Simulation summary

Task: estimate the OFR2 result for a neutral V(Pt) center in tetragonal Pd3Pt2 [I4/mmm] (periodic cell with 25 atoms).
Answer: density of states within about 0.4 eV of the Fermi level 1.631 states/eV per atom

Q: What does r²SCAN give for monoclinic AlZn2AgLa4 [C2/m]?
A: The density of states within about 0.4 eV of the Fermi level is 0.889 states/eV per atom.

Q: What does r²SCAN give for rhombohedral Sc2AsTe [R-3m]?
A: The density of states within about 0.4 eV of the Fermi level is 0.455 states/eV per atom.

Task: estimate the HISS result for a La(Ta) center (site 2 of 3) in 4H(a)-TaSe2 (on 1 of 16 sublattice sites) (remark: doubtful: the cells may differ in a second way, such as a distortion that only some of them made, so their differences needn't come from the stated change).
Answer: density of states within about 0.4 eV of the Fermi level 0.316 states/eV per atom

Task: estimate the LAK result for a Ga(Pt) center (next to 6 Te) in rhombohedral Pt2Te3 [R-3m] (25% Ga substitution).
Answer: density of states within about 0.4 eV of the Fermi level 0.414 states/eV per atom

Q: What does HSE06 give for a neutral N vacancy in Ta2WN3 [P3] (36-atom cell)?
A: The density of states within about 0.4 eV of the Fermi level is 0.262 states/eV per atom.

Q: What does r2SCAN+D3(BJ)-ATM+SOC give for a neutral C(i) center in tetragonal In5ZnRh2 [P42/m] (periodic cell with 32 atoms)?
A: The density of states within about 0.4 eV of the Fermi level is 0.277 states/eV per atom.

Task: estimate the optPBE-vdW result for a neutral Zn-on-Ir antisite (next to 4 Ir, 6 Ti and 2 Zn) in Ti5Ir6Zn [C2/m] (24-atom cell).
Answer: density of states within about 0.4 eV of the Fermi level 0.742 states/eV per atom

Q: What does HISS give for C11b PdTi2?
A: The density of states within about 0.4 eV of the Fermi level is 0.495 states/eV per atom.

Q: What does HISS give for a neutral Si vacancy in Cr5MnSi2 [P-4m2] (32-atom cell)?
A: The density of states within about 0.4 eV of the Fermi level is 0.483 states/eV per atom.

Task: estimate the HISS result for a neutral Xe(i) center in monoclinic Pt7Rh2La3 [C2/m] (periodic cell with 36 atoms).
Answer: density of states within about 0.4 eV of the Fermi level 0.445 states/eV per atom

Q: What does r²SCAN give for a neutral V(Zr) center in monoclinic NbZrTe4 [C2/m] (periodic cell with 36 atoms)?
A: The density of states within about 0.4 eV of the Fermi level is 0.453 states/eV per atom.

Task: estimate the PBEsol result for Bi substituting for Ir in NiAs-type IrSn [P63/mmc] (16.7% Bi).
Answer: density of states within about 0.4 eV of the Fermi level 0.515 states/eV per atom

Q: What does r2SCAN+rVV10 give for a neutral Si-on-Co antisite in Co2AlSi [Fm-3m] (32-atom cell)?
A: The density of states within about 0.4 eV of the Fermi level is 0.207 states/eV per atom, the spin polarisation near the Fermi level is 42.63 %, the net spin moment of the cell is 9.832 μB and the largest spin moment on one atom is 0.796 μB.

Q: What does r²SCAN give for a neutral V(Pd) center (site 2 of 3) in monoclinic In6AuPd5 [P2/m] (periodic cell with 24 atoms)?
A: The density of states within about 0.4 eV of the Fermi level is 0.321 states/eV per atom.

Task: estimate the r²SCAN result for Zr7TaAu2C4As2 [Cm] (close pair).
Answer: density of states within about 0.4 eV of the Fermi level 0.481 states/eV per atom

Q: What does r²SCAN give for C15 Al2Sc?
A: The density of states within about 0.4 eV of the Fermi level is 0.500 states/eV per atom.

Task: estimate the PBEsol result for hexagonal Al3MnY3Si2 [P-62m] (remark: not the ground state).
Answer: density of states within about 0.4 eV of the Fermi level 0.516 states/eV per atom, spin polarisation near the Fermi level -45.46 %, largest spin moment on one atom 2.082 μB, magnetocrystalline anisotropy (positive for an easy axis) -0.033 meV/atom, magnetocrystalline anisotropy per volume (positive for an easy axis) -0.280 MJ/m³ and orbital moment of the most magnetic element 0.042 μB

Task: estimate the HSE06 result for an Au(Pd) center in tetragonal PdRhFe2 [P4/mmm] (on 1 of 8 sublattice sites).
Answer: density of states within about 0.4 eV of the Fermi level 0.347 states/eV per atom, net spin moment of the cell 0.001 μB and largest spin moment on one atom 3.643 μB

Task: estimate the rev-vdW-DF2 result for Al4N2PAs [P3m1].
Answer: density of states within about 0.4 eV of the Fermi level 0.048 states/eV per atom

Task: estimate the LDA result for a neutral V(Sb) center (next to 5 Ga and 2 Sb) in monoclinic Ga3InAsSb3 [Cm] (periodic cell with 32 atoms).
Answer: density of states within about 0.4 eV of the Fermi level 0.396 states/eV per atom

Q: What does PBEsol give for orthorhombic Ni6RhCo5Zr4 [Fmmm]?
A: The density of states within about 0.4 eV of the Fermi level is 0.886 states/eV per atom, the spin polarisation near the Fermi level is -45.31 %, the largest spin moment on one atom is 0.917 μB and the energy of mixing from Zr2Rh3Ni3 and Zr2Co3Ni3 in the Pmmm structure is 3.362 meV/atom.

Task: estimate the vdW-DF result for a Sb(Ru) center in cubic AlRu2Nb [Fm-3m] (6.25% Sb substitution).
Answer: density of states within about 0.4 eV of the Fermi level 0.465 states/eV per atom

Task: estimate the r²SCAN result for a neutral V(Hf) center in orthorhombic NbHfN2 [Pbcm] (periodic cell with 32 atoms).
Answer: density of states within about 0.4 eV of the Fermi level 0.323 states/eV per atom